Simulation summary

Task: estimate the DFT-r2SCAN result for cubic LaIn3 (No. 221).
Answer: mass density 7.41 g/cm^3, ΔE vs. competing phases 10 meV/atom, atomization energy per atom 3.37 eV per atom and Fermi-level density of states 0.58 per eV per atom

Task: estimate the r2SCAN+U+rVV10 result for CoWI5 (Cmme).
Answer: mass density 5.38 g/cm^3 and ΔE vs. competing phases 33 meV/atom

Task: estimate the DFT-r2SCAN result for tetragonal ordered Cs0.5Rb0.5AlTiO4 (No. 81).
Answer: mass density 3.06 g/cm^3, ΔE vs. competing phases 6 meV/atom and atomization energy per atom 5.96 eV per atom

Task: estimate the r2SCAN+rVV10 result for monoclinic Pb2ZnMoO6 (No. 8).
Answer: mass density 8.41 g/cm^3, ΔE vs. competing phases 49 meV/atom and atomization energy per atom 4.84 eV per atom

Q: What does DFT-r2SCAN give for SrInCrO4 (Pnma)?
A: The mass density is 6.23 g/cm^3, the ΔE vs. competing phases is 56 meV/atom and the atomization energy per atom is 5.13 eV per atom.

Q: What does DFT-r2SCAN give for monoclinic Rb2ReO4 (No. 12)?
A: The mass density is 4.90 g/cm^3, the ΔE vs. competing phases is 23 meV/atom and the atomization energy per atom is 4.84 eV per atom.

Q: What does DFT-PBE give for trigonal CaGa2Al2As4 (No. 164)?
A: The mass density is 4.17 g/cm^3, the ΔE vs. competing phases is 23 meV/atom and the atomization energy per atom is 3.43 eV per atom.

Q: What does DFT-r2SCAN give for Th2VN3 (Immm)?
A: The mass density is 10.41 g/cm^3, the ΔE vs. competing phases is -51 meV/atom, the atomization energy per atom is 6.84 eV per atom and the Fermi-level density of states is 0.19 per eV per atom.

Q: What does DFT-r2SCAN give for tetragonal Fe2CoPdN (No. 123)?
A: The mass density is 8.66 g/cm^3, the ΔE vs. competing phases is 162 meV/atom, the atomization energy per atom is 4.60 eV per atom and the Fermi-level density of states is 0.39 per eV per atom.

Q: What does DFT-r2SCAN give for LiCa10La (P4/mmm)?
A: The mass density is 1.84 g/cm^3, the ΔE vs. competing phases is 22 meV/atom, the atomization energy per atom is 2.18 eV per atom and the Fermi-level density of states is 1.08 per eV per atom.

Q: What does r2SCAN+rVV10 give for tetragonal RbMnP (No. 129)?
A: The mass density is 3.94 g/cm^3 and the atomization energy per atom is 3.27 eV per atom.

Q: What does DFT-PBE give for cubic MgHfH6 (No. 200)?
A: The mass density is 6.36 g/cm^3, the ΔE vs. competing phases is 94 meV/atom and the atomization energy per atom is 2.84 eV per atom.

In the lab, PbAl2S4 (tetragonal) shows a density of 4.05 g/cm³ (X-ray density).
Q: What does r2SCAN+rVV10 give for tetragonal PbAl2S4 (No. 97)?
A: The mass density is 4.04 g/cm^3, the ΔE vs. competing phases is 31 meV/atom and the atomization energy per atom is 4.37 eV per atom.

Q: What does DFT-r2SCAN give for orthorhombic Np3Ir2Ga9 (No. 44)?
A: The mass density is 10.87 g/cm^3, the ΔE vs. competing phases is 42 meV/atom, the atomization energy per atom is 4.34 eV per atom and the Fermi-level density of states is 0.34 per eV per atom.

Experimentally, Ca3N2 (Ia-3) has a density of 2.63 g/cm³ (cubic, X-ray).
Q: What does DFT-r2SCAN give for alpha-calcium nitride?
A: The mass density is 2.66 g/cm^3, the ΔE vs. competing phases is -63 meV/atom and the atomization energy per atom is 4.12 eV per atom.

Q: What does r2SCAN+U give for rhombohedral Li2CoCrO4 (No. 166)?
A: The mass density is 4.66 g/cm^3 and the ΔE vs. competing phases is 32 meV/atom.